PBEsol gives cubic carbon (Fd-3m) (in compression along [100], other stresses relaxed) a true compressive stress at 0.8% compression of 8.35 GPa, a true compressive stress at 2% compression of 21.0 GPa, a true compressive stress at 4% compression of 42.4 GPa, a true compressive stress at 6% compression of 63.9 GPa, a true compressive stress at 8% compression of 85.4 GPa and a true compressive stress at 10% compression of 106.8 GPa.
RPBE predicts that tetragonal molybdenum disilicide (I4/mmm) (C11b structure, in compression along [110], other stresses relaxed) (remark: past the first instability in r2SCAN) has a true compressive stress at 16% compression of 82.7 GPa, a true compressive stress at 17.2% compression of 83.8 GPa, a true compressive stress at 17.6% compression of 83.7 GPa, a true compressive stress at 18% compression of 83.2 GPa, a true compressive stress at 18.5% compression of 81.8 GPa and a true compressive stress at 19% compression of 80.0 GPa.